First-principles data

Within DFT-r2SCAN, LiCr3N4 (P63/mmc) is found to have a density of 5.70 g/cm3, an energy relative to competing phases of 221 meV/atom, a cohesive energy of the solid of 4.47 eV atom⁻¹ and a density of states at the Fermi energy of 0.28 per eV per atom.